First-principles data

compound & method & R(S-Cl), central atom-ligand [Å] & IAO charge on the central S [e] & Bader charge of the central S atom [e] \\
\hline
gaseous SCl & PBE0-D3(BJ) & 1.970 & 0.04 & 0.22 \\